1. RhKCs2F6 (space group Fm-3m): SevenNet-l3i5 (machine-learned potential) E_f -2.44 eV/atom
2. NiRu4 (space group Immm): MACE-MPA-0 (machine-learned potential) E_f 0.12 eV/atom
3. CdMgI4 (space group P2/m), free-standing 2D crystal, 1 monolayer: rev-vdW-DF2 E_f -1.06 eV/atom
4. TeSe5 (space group C2): PBEsol E_f -0.01 eV/atom
5. ZrLa2CaO6 (space group R-3): r²SCAN E_f -3.62 eV/atom
6. In2Al5GaTe4S4 (space group Cm): PET-OMAD-S+D3(BJ) (machine-learned potential) E_f -0.44 eV/atom
7. Ir5TaHf2 (space group Pbam): LDA (remark: doubtful: it includes the strain energy of another functional's geometry) E_f -0.82 eV/atom
8. FrAlGe (space group P4/nmm): r²SCAN E_f -0.20 eV/atom
9. GaNi2V (space group P4/mmm): PET-OMat-S (machine-learned potential) E_f -0.26 eV/atom
10. Ga5PNAs2Sb (space group Cm): r²SCAN E_f -0.29 eV/atom
11. scandium vanadate (ScVO4) (space group Cmcm): PBEsol E_f -2.96 eV/atom
12. Tl2CdSe2 (space group Pbam): HSE06 E_f -0.37 eV/atom
13. AlRh8 (space group I4/mmm): r²SCAN+D3(BJ) (remark: doubtful: it includes the strain energy of another functional's geometry) E_f -0.18 eV/atom
14. Ag3Cs3As2 (space group R-3m): r²SCAN E_f -0.45 eV/atom
15. SnCoY (space group Pnma): MACE-MPA-0 (machine-learned potential) E_f -0.51 eV/atom
16. TiCu2Al (space group Fm-3m): PBEsol E_f -0.33 eV/atom
17. GeBiSbTe4 (space group C2/m), free-standing 2D crystal, 1 monolayer: r²SCAN+rVV10 E_f -0.11 eV/atom
18. Hg2ZnMgSTe3 (space group Amm2): PBEsol E_f -0.35 eV/atom
19. Bi4Sn4RbCs3 (space group Cm): vdW-DF (remark: doubtful: it includes the strain energy of another functional's geometry) E_f -0.41 eV/atom
20. Bi2AuRb2Cs3 (space group R-3m): PBEsol E_f -0.42 eV/atom
21. BiAsS3 (space group Pnma): vdW-DF3-opt2 (remark: doubtful: it includes the strain energy of another functional's geometry) E_f -0.34 eV/atom
22. Hg4TeSO8 (space group P2): LDA (remark: doubtful: it includes the strain energy of another functional's geometry) E_f -0.99 eV/atom
23. GaPt2Zr2Sb (space group I-42d): r²SCAN E_f -1.15 eV/atom
24. AlGa5P5Sb (space group Pmm2): HSE06 E_f -0.46 eV/atom